Compound; Symmetry; System; Method; Remark; Result
K2Cu3Ge5O14; P-1, #2; neutral vacant oxygen site (Va_O) (site 6 of 7), 48-atom cell, from the pure elements; SevenNet-l3i5 (machine-learned potential); -; ΔE_f 2.5 eV
CaB2SiO6; R-3, #148; sulfur on the oxygen site (S_O), 4.17% S; evGW@r²SCAN; -; "computed largest E_g near the Fermi energy 7.766 eV; computed HOMO-LUMO gap 7.766 eV"
Ge4Si3; I-4m2, #119; neutral vacant silicon site (Va_Si) (site 1 of 3), 70-atom cell; r2SCAN; -; "mean outward displacement of first-shell atoms from the defect site -0.244 angstrom; largest atomic shift in the host crystal 0.342 angstrom"
BaSrTl2I6; R3, #146; neutral barium-on-thallium antisite defect (Ba_Tl) (site 2 of 2), 30-atom cell; MVS; -; "net μ_spin per cell 1.003 μ_B; maximum local spin moment 0.206 μ_B"
Hf2ZrSnSe8; P3m1, #156; bismuth on the tin site (Bi_Sn), 1 in 4; rVV10; doubtful: the moment doesn't fit the electron count, so bands are partly filled on this k-mesh; "net μ_spin per cell 0.507 μ_B; maximum local spin moment 0.047 μ_B"
RhPtPd6; P4/mmm, #123; neutral vacant rhodium site (Va_Rh), 32-atom cell, from the pure elements; r²SCAN+rVV10; -; ΔE_f 1.1 eV
Sc4Ge2N; I4/mmm, #139; sulfur on the nitrogen site (S_N), 1 in 5; HSE06; -; electronic density of states near the Fermi level (within about 0.4 eV) 0.536 states/eV per atom
TaRu2Ge; -; (100) thin film, about 8 Å thick (on the ordered crystal's own axes), with Cu for the outermost Ru; HSE06; -; electron work function 4.3 eV
(010) Ag2SiTe3 surface; Cc, #9; 19.9 Å film; PBEsol; -; ionization potential (IP) 5.1 eV
Pd2SeS3; P21; -; r2SCAN; -; "length of lattice vector a 5.650 angstrom; lattice parameter b 5.541 angstrom; lattice constant c 8.009 angstrom; volumetric mass density 5.139 g/cm3; nearest-neighbor distance averaged over all atoms 2.224 angstrom; β (conventional cell) 90.07 deg"
(101) MoCu surface; P4/mmm, #123; 8.7 Å film; r2SCAN; -; electron work function 5.0 eV
Co5Ge3; P63/mcm; (10-11) surface, 3.7 Å film; PBEsol; -; magnetic moment 0.7 Bohr magnetons per atom
Ti3SnN; Cmcm, #63; neutral vacant tin site (Va_Sn), 30-atom cell, from the pure elements; HSE06; doubtful: it includes the strain energy of another functional's geometry; ΔE_f 2.9 eV
Zr6IrSb2; P-62m, #189; arsenic on the antimony site (As_Sb), 25% As; PBEsol; -; electronic density of states near the Fermi level (within about 0.4 eV) 0.797 states/eV per atom
KNi2Sb2P2; Immm; (100) surface, 6.3 Å film; LDA; doubtful: it includes the strain energy of another functional's geometry; surface formation energy 0.9 J/m^2
SnGe4Si; I-4m2; -; r2SCAN; -; formation energy 0.1 eV/atom